First-principles data

| Formula | System | Functional | Desorption percentage [%] |
|---|---|---|---|
| SiO2 (zeolite framework type AFI, T = 370 K, P = 3 bar) | SF6/N2 mixture with 10% SF6, desorption pressure 0.02 bar | PBE-D4 | 31.0 |